Task: estimate the HSE06 on r2SCAN geometries result for an In atom (bonded to 6 O; 3.61 Å from the defect) at interstitial H (charge +1; as a hydroxyl; nearest metals Ga at 2.6 Å, In at 2.6 Å, Zn at 2.6 Å, Zn at 2.9 Å and Ga at 3.2 Å) in amorphous InGaZnO<sub>4</sub> (remark: such values missed their lab check, which had only other elements; a learned potential made the glass; includes a lasting rearrangement of the glass).
Answer: ¹¹⁵In nuclear quadrupole coupling constant (C_Q) -179 MHz